{"compound": "Zn₄Ag₃Co", "space_group": "P4/mmm", "method": "r2SCAN", "volume [Å³ per atom]": 14}
{"compound": "Al5NP4", "space_group": "I-4", "system": "neutral P vacancy, 30-atom cell", "method": "vdW-DF-cx", "net spin magnetization integrated over the cell [μB]": 0.972, "highest spin moment of any atom [μB]": 0.165}
{"compound": "Rh₂La₃C₂N₃", "space_group": "I4/mmm", "system": "Si_C, substitution level 1/10", "method": "HSE06", "density of states N(E) averaged over approximately E_F ± 0.4 eV [states/eV per atom]": 0.192}
{"compound": "Al₄Ni₃Ru(110) slab", "space_group": "P4/mmm", "system": "t_film = 8.3 Å", "method": "PBEsol", "density of states N(E) averaged over approximately E_F ± 0.2 eV [states/eV per atom]": 0.546}
{"compound": "Ni₂CaP₂O₈", "space_group": "R3̄", "method": "LDA", "highest spin moment of any atom [μB]": 1.532}
{"compound": "CoLaGe₃(100) slab", "space_group": "I4mm", "system": "t_film = 6.5 Å", "method": "HSE03", "work function φ [eV]": 4.0}
{"compound": "CaPd2GaGe", "space_group": "P4/nmm", "system": "(100) surface, 8.3 Å film", "method": "HSE06", "calculated E_g [eV]": 0.0}
{"compound": "YB4", "space_group": "P4/mbm", "method": "HISS", "density of states N(E) averaged over approximately E_F ± 0.4 eV [states/eV per atom]": 0.092}